First-principles data

Within r2SCAN, an O atom (bonded to 1 In and 2 Ga; 2.94 Å from the defect) at an O vacancy (charge 0; the missing O was bonded to 3 Ga; nearest metals Ga at 1.5 Å, Ga at 1.6 Å, Ga at 2.3 Å, In at 3.5 Å and Ga at 3.7 Å) in amorphous indium-gallium oxide (1:5 In:Ga) (remark: not checked against measurements; a learned potential made the glass; with the core hole its sign may differ) is found to have an initial-state O 1s core-level shift (CLS) from the mean O binding energy in the defect-free film of 0.04 eV and a ΔE$_{B}$(O 1s, initial state) with respect to the same site in the defect-free cell of -0.22 eV.
Substitutional osmium on the zirconium site (OsZr) in monoclinic ZrO$_{2}$ (charge -3, spin 1/2, about C1 symmetry, nucleus: O with 2 Zr at 2.03 to 2.18 Å and 1 Os at 2.09 Å, 2.09 Å from the atom with the most spin) was studied in HSE06 (remark: this charge is never the stable one), where its ¹⁷O principal hyperfine coupling constant (smallest in magnitude) equals -0.25 MHz, its ¹⁷O HFC principal value A$_{ii}$ (second largest in magnitude) equals 2.63 MHz, its ¹⁷O principal hyperfine coupling constant (largest in magnitude) equals 3.94 MHz and its core-polarization contribution to the ¹⁷O isotropic hyperfine coupling constant equals 0.41 MHz.
interstitial H in amorphous In-Ga-Sn oxide (In:Ga:Sn = 4:1:1) (155-atom sample no. 4, Fermi level at the conduction band minimum, against ½H2) was studied in DD-PBE0 (remark: a learned potential made the glass; not checked against measurements), where its lowest defect formation energy over all sites, charge state +1 equals -1.33 eV and its lowest formation energy over sites at charge -1, considering only hydride configurations at -1 equals 0.64 eV.
Within harmonic transition-state theory on rev-vdW-DF2, Al(N(CH$_{3}$)$_{2}$)3Cl* → Al(N(CH$_{3}$)$_{2}$)3* + Cl* on the Al/Cu-terminated η2-CuAl(001) surface (axis setting b < c < a) (remark: this method missed its lab check on barriers) is found to have a log10(k$_{f}$/s⁻¹) at 200 °C of 2.5, a log10(k$_{f}$/s⁻¹) at 300 °C of 4.5, a log10(k$_{f}$/s⁻¹) at 400 °C of 5.9 and a log10(k$_{rev}$/s⁻¹) at 300 °C, per site at unit coverages of 3.5.
Within HSE06, the titanium–indium complex (TiHf–InHf) in monoclinic HfO$_{2}$ (charge 0, spin 1/2, about C1 symmetry, nucleus: Ti with 7 O at 1.89 to 2.27 Å, part of the defect, 2.05 Å from the atom with the most spin) (remark: transition-metal guests' couplings missed their lab check; a lower, rearranged state exists; much of the isotropic part may be the PAW potential's error; the orbital term is left out, and may be large) is found to have a smallest-magnitude principal value of the ⁴⁷Ti hyperfine tensor of 3.02 MHz, an intermediate-magnitude principal value of the ⁴⁷Ti hyperfine tensor of 3.68 MHz, a largest-magnitude principal value of the ⁴⁷Ti hyperfine tensor of 3.87 MHz and a core-polarization (CP) term of the ⁴⁷Ti contact hyperfine interaction of -1.83 MHz.
The yttrium–yttrium complex (YSn–YSn) in tetragonal SnO (charge +2, atom: Y with 5 O at 2.19 to 2.29 Å, part of the defect) was studied in HSE06 ΔSCF on r2SCAN geometries (remark: such values missed their lab check, which had only other elements), where its Y 3d core-level shift with respect to Y_Sn in the +1 charge state equals -0.02 eV.
Substitutional antimony on the cadmium site (SbCd) in CdTe (net spin 0 μB at charge +1 and 1 μB at charge 0) was studied in HSE06 (remark: such values missed their lab check), where its E(q = +1, R$_{eq}$ of q = 0) − E(q = +1, R$_{eq}$ of q = +1) equals 0.76 eV.
Within ωB97M-V//ωB97X-D3(BJ), gaseous WClF4 is found to have a spin multiplicity M of the ground electronic state of 2.
A Ga atom (bonded to 4 O at 1.80 to 1.94 Å; bonded to the added O; 5.4 Å into the amorphous InGaZnO4 from the interface) at interstitial O (charge 0; 5.3 Å into the amorphous InGaZnO4 from the interface) in a stack of a-Al$_{2}$O$_{3}$-coated a-InGaZnO$_{4}$ was studied in PBEsol ΔSCF on HSE06 geometries (remark: atoms' shifts narrowly missed their lab check; one small model of the interface; includes a wider rearrangement of the stack), where its E$_{B}$ − ⟨E$_{B}$⟩ for Ga 2p (average taken inside the amorphous InGaZnO$_{4}$ without the defect) equals 0.02 eV, its initial-state Ga 2p CLS vs. the mean line of the defect-free a-InGaZnO$_{4}$ interior equals 0.04 eV and its core-hole relaxation contribution to the Ga 2p chemical shift vs. the defect-free a-InGaZnO$_{4}$ interior average equals -0.02 eV.
The copper–germanium complex (Cu$_\text{i}$–Ge$_\text{Si}$) in alpha-quartz SiO$_{2}$ (charge 0, spin 1/2, about C1 symmetry, nucleus: O with 2 Si at 1.65 to 1.66 Å and 1 Cu at 1.98 Å, 1.98 Å from the atom with the most spin) was studied in HSE06 (remark: this charge is never the stable one; the sign means little, as η is near 1), where its ¹⁷O C$_{Q}$ equals 4.79 MHz and its EFG asymmetry parameter η equals 0.95.
Within PBEsol ΔSCF on HSE06 geometries, a Ga atom (bonded to 3 N at 1.89 Å; 4.4 Å from the defect's centre; 1.0 Å into the Al0.25Ga0.75N from the interface at the metal face (0001) of Al0.25Ga0.75N) at interstitial H (charge +1; 1.8 Å into the amorphous Si3N4 from the interface at the metal face (0001) of Al0.25Ga0.75N) in a stack of Si$_{3}$N$_{4}$ on the polar planes of Al$_{0.25}$Ga$_{0.75}$N (remark: atoms' shifts narrowly missed their lab check; one small model of the interface; includes a wider rearrangement of the stack; a bond of the stack has broken) is found to have a ΔE$_{B}$(Ga 2p) relative to the same atom in the defect-free system of 1.12 eV, a Ga 2p core-level shift in the initial-state approximation, with respect to the same atom in the absence of the defect of 1.11 eV and a final-state component of the Ga 2p CLS vs. the same atom in the defect-free cell of 0.01 eV.
Within binary-encounter-Bethe (BEB) theory on Hartree-Fock orbitals with an ωB97M-V threshold, gaseous WCl5(OH) (name: pentachloro(hydroxo)tungsten) (remark: not checked against measurements) is found to have a Maxwellian electron-impact ionization rate coefficient at T$_{e}$ = 2 eV of 2.8e-16 m³/s.